Compound, Symmetry, Functional, Result
orthorhombic Ru1 Zn5, #71, r²SCAN, "electrons per atom (filled shells, Ru 4d) 8.1; band centre from the Fermi level (filled shells, Ru 4d) -2.09 eV; electrons per atom (filled shells, Zn 3d) 10; band centre from the Fermi level (filled shells, Zn 3d) -7.79 eV"
monoclinic Li2 Mg1 Np1 Se4, #10, r²SCAN, mean Bader charge (Li) 0.91 e; mean Bader charge (Mg) 1.69 e; mean Bader charge (Np) 1.91 e; mean Bader charge (Se) -1.35 e
tetragonal N1 Ni1 P1 Sr1, #129, r²SCAN, permittivity at 633 nm (ε1) 5.5; permittivity at 633 nm (ε2) 1.8
monoclinic Ac2 Ca1 Np1 O6, #14, r²SCAN+U, energy above hull 31 meV/atom; density 8.36 g/cm³
trigonal C1 Hf1 In1 Ti1, #164, r²SCAN, energy of formation -0.8 eV/atom
monoclinic S3 Sn1 Zr1, #11, r²SCAN+rVV10, mean electron mass 0.92 m_e
cubic Au1 Sb1, #225, r²SCAN, states at the Fermi level per eV per atom of its element (Au 5d) 0.13; states at the Fermi level per eV per atom of its element (Sb 5s) 0.034; states at the Fermi level per eV per atom of its element (Sb 5p) 0.66
Sc4NiZn3, P4/mmm, r²SCAN, energy of formation -0.4 eV/atom
Tl2NpCl6, P21/c, r²SCAN+rVV10 shifted to the HSE06 gap, onset of direct absorption at 1 per μm 3.53 eV; computed onset above band gap 0.18 eV; onset of direct absorption at 10 per μm 4.99 eV; direct absorption at 589 nm 0.00 per μm; efficiency of an ideal solar cell 0.5 μm thick by direct absorption 0.7 %
hexagonal Ir6 Nb1 W1, #187, r²SCAN, reflectance (450 nm) 60 %; reflectance (550 nm) 57 %; reflectance (633 nm) 56 %; reflectance (650 nm) 57 %
rhombohedral Co13 Fe4 Y2, #160, r²SCAN, states at the Fermi level 0.76 per eV per atom
hexagonal Ba1 Pd6 Sb4, #187, r²SCAN, mean Bader charge (Ba) 1.22 e; mean Bader charge (Pd) -0.34 e; mean Bader charge (Sb) 0.20 e